r2SCAN+U predicts that CuMnO6Te (space group No. 102) has a volume magnetization μ_0M of 0.25 T and a spin polarisation at the Fermi level of 100 %.

r2SCAN meta-GGA gives CrSe6U2 (space group No. 14) a volume magnetization μ_0M of 0.33 T and a spin polarisation at the Fermi level of 88 %.

r2SCAN meta-GGA predicts that MnFe3Rh12 (space group P4/mmm) has a volume magnetization μ_0M of 0.49 T and a spin polarisation at the Fermi level of -20 %.

r2SCAN meta-GGA predicts that double perovskite IrO6Sr2Y (space group No. 225) has a volume magnetization μ_0M of 0.17 T and a spin polarisation at the Fermi level of -100 %.

r2SCAN meta-GGA predicts that AuNi2Sc5 (space group No. 140) has a volume magnetization μ_0M of 0.063 T and a spin polarisation at the Fermi level of 13 %.

r2SCAN+U gives Tl2Mn(H2P2O7)2·2H2O (space group No. 2) a volume magnetization μ_0M of 0.15 T.

r2SCAN meta-GGA gives Mn2NbV (space group No. 51) a volume magnetization μ_0M of 0.27 T and a spin polarisation at the Fermi level of 18 %.

r2SCAN meta-GGA predicts that CsNaO3Pu (space group No. 11) has a volume magnetization μ_0M of 0.39 T.

r2SCAN+U+rVV10 predicts that Tl6Mn3Br14 (space group P1) has a volume magnetization μ_0M of 0.080 T.

r2SCAN+rVV10 predicts that Ag5Br12Rh (space group No. 12) has a volume magnetization μ_0M of 0.095 T and a spin polarisation at the Fermi level of -57 %.

r2SCAN meta-GGA gives CuAmOS (space group P4/nmm) a volume magnetization μ_0M of 1.10 T and a spin polarisation at the Fermi level of 100 %.

r2SCAN+rVV10 gives EuGe2I6 (space group No. 12) a volume magnetization μ_0M of 0.24 T.